Computed values

formula	system	theory	remark	result
Cl-loss channel forming CCl2Br⁻ in DEA to gaseous CCl3Br	-	PBE0-D3(BJ)//ωB97X-D3(BJ)	not checked against measurements	thermochemical threshold energy at 0 K 0.84 eV
the product complex of the gas-phase reaction Hf(CH3)2Cp2 + Si(OH)(OSiH3)3 → Hf(CH3)Cp2(OH) + Si(CH3)(OSiH3)3	singlet; second reactant: a molecular model of a lone silanol; surface modeled: silica	ωB97X-D3(BJ)	-	Si-C distance (bond that the reaction forms) 1.84 Å; Si-C Mayer bond order (bond that the reaction forms) 1.21
an O vacancy near the interface of amorphous Al2O3 on β-Ga2O3(-201)	1.9 Å into the amorphous Al2O3 from interface 2, at a site bonded to 3 Al	HISS	one site in one model; shallow levels aren't counted; a lower structure may be missing	stable charge across the gap of β-Ga2O3 2 e
low quartz (silica)	C–As complex (C_O–As_Si), charge 0, C1 symmetry	PBEsol at r2SCAN's lattice	-	bond length C-O (at the defect) 1.349 Å